RPBE//rev-vdW-DF2 gives H₂ on N(CH₃)₂/Mo(321) at a precoverage of 3.6 N(CH₃)₂/nm² (1.11 nm² cell) (remark: the same calculation in rev-vdW-DF2 missed its lab check on clean surfaces; an adsorbed state may be short-lived; it may split as it lands) an adsorbate binding energy (negative = attractive) of -0.04 eV and an adsorption energy difference from the bare surface (positive if weaker) of 0.23 eV.

RPBE//rev-vdW-DF2 gives the reaction HCHO* → CH2* + O* on Ir(111) precovered with 1.9 hfac per nm² (1.61 nm² cell, hfac: hexafluoroacetylacetonate) (remark: the clean surface's cell may differ in width) a transition-state energy relative to that on the clean surface, both referenced to the gas phase of 0.65 eV.

r2SCAN on r2SCAN+rVV10 geometries predicts that a Ru atom (in C9H9O3Ru; bonded to 7 C, and to Pt of the surface) of the adsorbed product of the step Ru(dmbd)(CO)3 → C9H9O3Ru* + H* (Ru(dmbd)(CO)3 dissociates at a C-H bond of one of the diene's methyls; dmbd = 2,3-dimethylbutadiene) on (111) surface of platinum with 25% of its fcc hollows occupied by oxygen in a 2×2 superstructure (coverage 0.94 per nm²) (remark: the program warned about the relaxation's electronic state; the product may have lower forms) has a Ru Bader charge (ground state) of 0.73 e, a q_Bader(Ru) with the core hole (hole charge included) of 0.36 e and an adsorbate Bader electron gain in the core-hole state (overstates charge transfer) of 0.92.

PBEsol with a finer k-mesh on r2SCAN+rVV10 geometries predicts that a ferroelectric Pca2_1 Hf₀.₅Zr₀.₅O₂(001) film sandwiched between C-terminated TaC(111) electrodes under short-circuit conditions (8 cation planes thick, ordered alloy, rock-salt TaC strained to fit the film, single domain, polarization counted from cubic fluorite) (remark: the same calculation in r2SCAN+rVV10 missed its lab check; an electrode reconstructed; an interface reacted; includes any change in the interface's bonding) has a ΔΦB for electrons (P away from electrode − P toward electrode) of -0.55 eV.

DFT (r2SCAN) predicts that an O atom (bonded to 3 In and 1 Zn; 2.95 Å from the defect) at an O vacancy with one H 2.7 Å away (charge -1; as H on metal; the missing O was bonded to 3 In and 1 Zn; the metals nearest to the vacant site are In at 1.5 Å, In at 2.1 Å, Zn at 2.2 Å, In at 2.4 Å and In at 3.7 Å) in indium zinc oxide (amorphous, 2 In per 1 Zn) (remark: such values missed their lab check; a learned potential made the glass; it may ionize in a larger cell; metals trap two of the electrons, and in HSE06 such forms are almost never as stable as charge +1) has a C_Q(¹⁷O) of 2.50 MHz and a quadrupolar asymmetry parameter ηQ of 0.47.

HSE06 at r2SCAN's lattice gives a Si_Al-v_Al pair in wurtzite aluminum nitride (#186) (charge +1, C1 symmetry, local vibrational mode: the only one, mainly a stretch of N-Si) (remark: the ground state's spin is unsure; may lie within the host's longitudinal optical band) a mode frequency (harmonic) of 939 cm-1.

r2SCAN+rVV10 gives one triplet O2 molecule in borosilicate glass with four B to 15 Si (modelled as Si30B8O72) (at one cell's lowest site, centred 3.15 Å from the nearest atom of the undisturbed glass, closest contact O to O 3.18 Å, at rest) (remark: the glass is a bond-switching model; the search can miss sites where the gas takes an electron or reacts) an atoms-in-molecules (AIM) net molecular charge of -0.01 e, a ratio of the molecule's spin magnetic moment to its gas-phase value of 1, an internuclear distance of the molecule's bond of 1.224 angstrom, a maximum displacement magnitude among the glass matrix atoms of 0.03 angstrom and a deformation energy of the glass of 0.00 eV.

TASK gives an H-decorated V_Si near the HfO₂/Si(001) interface (3.1 Å into the Si from interface 1, the upper (001) face of Si against HfO2) (remark: one site in one model; the passivant doesn't stay bonded at the defect; includes a wider rearrangement of the stack; the defect moves or rebonds away from this site; its depth differs with its charge; the same calculation in HSE06 missed its lab check) a thermodynamic transition level ε(+2/+1) relative to the Si valence band maximum of 0.58 eV, a thermodynamic transition level ε(+2/0) relative to the Si valence band maximum of 0.37 eV and a thermodynamic transition level ε(+1/-1) relative to the Si valence band maximum of 0.39 eV.

r2SCAN on r2SCAN+rVV10 geometries gives a Ru atom (in O2Ru; bonded to 2 O, and to Cl of the surface) of reacted RuO4 (split into ClO2Ru (with Cl from the slab, on Si) and 2 × O (on Si)) on Si(111) slab with every first-layer Si singly terminated by Cl (coverage 0.87 per nm²) (remark: other products may be lower; less sure, as electrons probably drifted into a level that the hole pulls down) a q_Bader(Ru) with the core hole (hole charge included) of 1.10 e and an adsorbate Bader electron gain in the core-hole state (overstates charge transfer) of 0.96.

LAK ΔSCF on r2SCAN geometries gives an In atom (neighbours O at 2.13, 2.15, 2.15 and 2.19 Å; H at 2.01 Å; nearest metal Zn at 3.01 Å; 1.67 Å from the defect) at an O vacancy holding one H (charge -1; as H on metal; the missing O was bonded to 3 In; nearest metals In at 1.7 Å, In at 2.0 Å, In at 2.3 Å, In at 2.9 Å and Zn at 3.4 Å) in indium zinc oxide (amorphous, 5 In per 1 Zn) (remark: not checked against measurements; a learned potential made the glass; the structure isn't a minimum in HSE06; it may ionize in a larger cell; metals trap two of the electrons, and in HSE06 such forms are almost never as stable as charge +1; without the cell's charged background, about 0.2 eV higher per unit of positive charge) an In 3d core-level binding energy shift relative to the In average in the defect-free film of 0.42 eV.

rev-vdW-DF2 gives CH₃CHC surface species on a Ni₂Al₃(101̄1) slab with aluminum termination (remark: this method missed its lab check) a formation energy relative to CH₄(g) and H₂(g) of 2.19 eV.

HSE06 on r2SCAN+rVV10 geometries predicts that ZrO₂:(Mg,Ta) in the polar Pca2₁ phase, on 6.25% and 12.5% of cation sites respectively (stress-free, one quasi-random Zr26Ta4Mg2O64 cell, uniform polarization reversal through the tetragonal structure) (remark: not checked against measurements) has an energy barrier for polarization reversal of 35.1 meV per formula unit.

DFT-PBEsol gives the band of the O-H stretch of weakly hydrogen-bonded OH bonded to Si (one mode per cell) at the reacting site before the step O-MoCl4* + N2H4 → O-MoCl3(NHNH2)* + HCl (earlier: MoCl5 binds at O-H and loses Cl as HCl) on hydroxylated (101) face of α-cristobalite SiO₂ with 4.9 OH nm⁻² present as single silanols (1.6 nm² cell) (remark: not checked against measurements) an IR band intensity per simulation cell (electric field along the surface normal) of 210 km/mol.

r2SCAN+rVV10 + harmonic transition-state theory on rescaled rev-vdW-DF2 geometries and vibrations gives phosphorus diffusion from below toward the Nb(110) surface (1.6 P atoms/nm², from its most stable site 2.15 to 4.3 Å deep to that on the surface) (remark: not checked against measurements) a rate constant at 200 °C expressed as log₁₀(k/s⁻¹) of -3.3, a rate constant at 300 °C expressed as log₁₀(k/s⁻¹) of -0.4 and a rate constant at 400 °C expressed as log₁₀(k/s⁻¹) of 1.6.

hybrid DFT (HSE06) gives a substitutional Mn atom in diamond (C) (charge 0, spin 1/2, about D2d symmetry, nucleus: C with 4 C at 1.54 Å, 3.57 Å from the atom with the most spin, mean of 2 alike) an isotropic ¹³C hyperfine coupling constant of 0.32 MHz, a dipolar ¹³C hyperfine coupling constant T (A∥ = a_iso + 2T) of 0.53 MHz and a Voronoi spin population of the atom of 0.000 electrons.

hybrid DFT (HSE06) predicts that a Fe_La center in hexagonal lanthana (#164) (charge 0, spin 5/2, about C3v symmetry, nucleus: O with 1 Fe at 1.93 Å and 3 La at 2.37 Å, 1.93 Å from the atom with the most spin) has a PAW-sphere p spin population of the atom of 0.155 electrons.

HSE06 on r2SCAN geometries predicts that an O atom (bonded to 2 Ga and 1 Zn; to 1 Ga and 2 Zn without the defect; 3.64 Å from the defect) at an O vacancy holding one H (charge +1; as H on metal; the missing O was bonded to 1 In, 1 Ga and 1 Zn; nearest metals Zn at 1.9 Å, In at 2.2 Å, In at 3.0 Å, Zn at 3.1 Å and Zn at 3.1 Å) in amorphous 2:1:3 indium-gallium-zinc oxide (remark: such values missed their lab check; a learned potential made the glass; includes a lasting rearrangement of the glass) has a C_Q(¹⁷O) of 5.75 MHz.

LC-ωPBE-D3(BJ)/SMD//B3LYP-D4 predicts that the Si-Si bond of the SiGe cluster model SiF₃-Si(SiH₃)(GeH₃)₂ undergoing oxidation by peroxyacetic acid in aqueous solution (3 further explicit waters, etchant at 1 mol/L, multistep oxidation) (remark: this method missed its lab check) has a complexation free energy at 25 °C (reactant complex minus separated reactants) of 25.8 kJ mol⁻¹, a G(TS1) − G(separated reactants) for Si–O bond formation with H transfer at 25 °C of 35.1 kJ mol⁻¹, a Gibbs free energy of the intermediate (adduct) relative to the separated reactants at 25 °C of 27.9 kJ mol⁻¹, a free energy of the second transition state (Si–O bond forming, Si–Si and O–O bonds breaking, hydrogen transfer) with respect to the isolated reactants at 25 °C of 57.4 kJ mol⁻¹ and a G(product complex) − G(separated reactants) at 25 °C of -490.6 kJ mol⁻¹.

r2SCAN+rVV10 predicts that ZrO₂:(Ge,Ti) in the polar Pca2₁ phase, on 3.12% and 3.12% of cation sites respectively (stress-free, one quasi-random Zr30GeTiO64 cell, uniform polarization reversal through the tetragonal structure) has a V/N_cation at the transition state of 33.91 Å^3 and a theoretical bandgap energy (at the transition state) of 3.62 eV.

PBEsol on HSE06 geometries gives a Co_Ti center in rutile titanium dioxide (charge +1, spin 1, about C1 symmetry, nucleus: O with 3 Ti at 1.90 to 2.02 Å, 2.83 Å from the atom with the most spin) (remark: this charge is never the stable one; the sign means little, as η is near 1) a ¹⁷O NQCC of 1.02 MHz.

hybrid DFT (HSE06) predicts that a Si_B-v_N pair in boron nitride (#216) (in its lowest form at each charge) (remark: not checked against measurements) has a ΔE^f (q = 0, hydrostatic, ΔV/V0 = -1.5%) of 117 meV, a ΔE^f (q = 0, hydrostatic, ΔV/V0 = +1.5%) of -120 meV, an E_f(ε) − E_f(0) for charge state q = 0, biaxial strain ε = -2% in the (001) plane, most favorable orientation of 220 meV, an E_f(ε) − E_f(0) for charge state q = 0, biaxial strain ε = +2% in the (001) plane, most favorable orientation of -270 meV, a strain-induced shift in formation energy for the lowest-energy defect orientation, uniaxial stress along [110], -1% strain, q = 0 of -46 meV and a strain-induced shift in formation energy for the lowest-energy defect orientation, uniaxial stress along [110], +1% strain, q = 0 of -169 meV.

hybrid DFT (HSE06) predicts that the H interstitial at the SiO₂/Si₀.₇₅Ge₀.₂₅(110) interface (Si₀.₇₅Ge₀.₂₅ strained to Si) (4.3 Å into the amorphous SiO2 from interface 1, bonded to 1 Si at charge +1, bonded to 1 Si at charge -1) (remark: one site in one model; shallow levels aren't counted; its rebonding leaves an atom further out short of a bond) has a stable charge state q at EF = EV (Si₀.₇₅Ge₀.₂₅) of 1 e and a stable defect charge state at EF = EC of Si₀.₇₅Ge₀.₂₅ of -1 e.

r2SCAN ΔSCF on HSE06+D3(BJ) geometries predicts that an O atom (bonded to 3 Hf at 2.00 to 2.18 Å; 2.4 Å from the defect's centre; 4.1 Å into the amorphous HfO2 from the interface) at an O vacancy (charge +1; spin moment 1 μB; 3.2 Å into the amorphous HfO2 from the interface) in a stack of a-HfO₂/ML-WS₂ (remark: atoms' shifts narrowly missed their lab check; one small model of the interface; the mean of any spin-split line) has a ΔBE (O 1s, same atom, with defect minus without) of 0.45 eV.

rev-vdW-DF2 predicts that an ordered monolayer of the phosphonic acid C11H25O3P (R-PO(OH)2 → RPO3H* + ½ H2, R = undecyl) on clean Al(111) (4.15 molecules per nm², 2 per cell) (remark: not checked against measurements) has a φ (uncoated substrate) of 4.23 eV.